DFT results

carbon (C), 2D sheet
functional: MS2
remark: doubtful
work function: 4.04 eV

Ti2Te2P, 2D sheet, bilayer, 180° twist, Te on top of Te
functional: LDA
work function: 5.19 eV

CrSe2, sheet
functional: LDA
work function: 5.73 eV

TaS2, sheet, two layers, turned 180°, S over S
functional: LDA
work function: 6.26 eV

TiSSe, sheet
functional: PBE+D3(BJ)
remark: doubtful
work function: 5.39 eV

GeSb2S4, 2D sheet, 2L, θ = 180°, S aligned over a deeper S atom
functional: MS2
remark: doubtful
work function: 4.79 eV

Cd2PCl, sheet, two layers, turned 180°, Cd over Cl
functional: r2SCAN+D3(BJ)
remark: doubtful
work function: 4.52 eV

GeSb2Se4, 2D sheet
functional: LDA
remark: doubtful
work function: 5.10 eV

iridium oxide (IrO2), 2D sheet
functional: rev-vdW-DF2
work function: 6.64 eV

B2CTe, 2D sheet
functional: rev-vdW-DF2
remark: doubtful
work function: 3.21 eV

ZrSeTe, sheet
functional: LDA+SOC
work function: 5.14 eV

CuAl2S4, 2D sheet
functional: r2SCAN+D3(BJ)
remark: doubtful
work function: 6.82 eV

PbGeSe2Te, 2D sheet, bilayer, 180° twist, Se on top of Se
functional: LDA
remark: doubtful
work function: 6.07 eV

HfSeTe, 2D sheet, bilayer, one layer rotated by 180°, Te directly above Hf
functional: LDA
remark: doubtful
work function: 5.17 eV

TaSSe, 2D sheet, parallel-stacked bilayer, Se on top of S
functional: PBE+D3(BJ)
remark: doubtful
work function: 5.71 eV

GST124 (GeSb2Te4), 2D sheet, bilayer, 180° twist, Te on top of Te
functional: HSEsol
remark: doubtful: the step to a band edge, which was taken from another method's bands, may not hold here
work function: 4.23 eV

BSb, sheet, two layers, parallel, Sb over Sb
functional: LDA+SOC
remark: doubtful
work function: 4.57 eV

ordered PtSe0.5Te0.5, 2D sheet, bilayer, one layer rotated by 180°, Se directly above Pt
functional: LDA
remark: doubtful
work function: 4.78 eV

GeBi2SeTe3, 2D sheet, parallel-stacked bilayer, Se on top of Te
functional: LDA
remark: doubtful
work function: 4.37 eV

Pt3Se4Te2, 2D sheet
functional: LDA
remark: doubtful
work function: 5.52 eV

NbSSe, 2D sheet, bilayer, 0° twist, Se at the hollow site
functional: PBE+D3(BJ)
remark: doubtful
work function: 5.85 eV

germanium diselenide (GeSe2), 2D sheet
functional: PBE
work function: 5.54 eV

MoSTe, 2D sheet, bilayer, one layer rotated by 180°, S directly above Te
functional: PBE+D3(BJ)
remark: doubtful
work function: 3.29 eV

WSTe, 2D sheet, bilayer, one layer rotated by 180°, S directly above Te
functional: LDA
remark: doubtful
work function: 3.31 eV